{"formula": "rhombohedral Ca3HfN8Ta3", "sg": "R-3m", "xc": "r2SCAN meta-GGA", "interband imaginary permittivity ε″ at 0.5 eV": 10, "interband imaginary permittivity ε″ at 0.75 eV": 1.9, "interband imaginary permittivity ε″ at 1 eV": 0.54, "interband imaginary permittivity ε″ at 1.25 eV": 1.7, "interband imaginary permittivity ε″ at 1.5 eV": 0.53, "interband imaginary permittivity ε″ at 2 eV": 0.28}